DFT results

| Compound | Functional | Remark | Result |
|---|---|---|---|
| Im-3m Ta(100) on Pm-3n Nb3Sn(100) | r²SCAN+rVV10 | - | separation work 4.11 J m⁻²; shortest film–substrate distance 2.63 Å; work function difference (Ta minus Nb₃Sn) 0.15 eV |
| In₃Cr/a-HfO₂ interface | DFT (r2SCAN) | a learned potential made the glass | vacuum work function of the separated metal slab 3.896 eV; unrelaxed Wad 0.953 J m⁻² |
| Pm-3m NiAl(110) on F-43m TiCoSb(110) | r²SCAN+rVV10 | this method failed a lab check: work of separation | separation work 3.49 J m⁻² |
| NiZr/a-ZrO₂ interface | DFT (r2SCAN) | a learned potential made the glass; this method failed a lab check: effective work function on HfO₂ | WF_eff 3.697 eV |